DFT results

DFT (r2SCAN) run on ZrVMo (Imma) (remark: 64% if the elements aren't told apart) finished: share of the equilibrium shape on its main form of face = 28.9 %
DFT (r2SCAN) run on CuPd₂ (Immm, orthorhombic) (remark: 61% if the elements aren't told apart) finished: share of the equilibrium shape on its main form of face = 33 %
r²SCAN+rVV10 run on Th5PSe4 (I4/mmm) (remark: 100% if the elements aren't told apart) finished: share of the equilibrium shape on its main form of face = 66 %
DFT (PBEsol) run on Ga2BiSb (I-42d) (remark: 51% if the elements aren't told apart) finished: share of the equilibrium shape on its main form of face = 32 %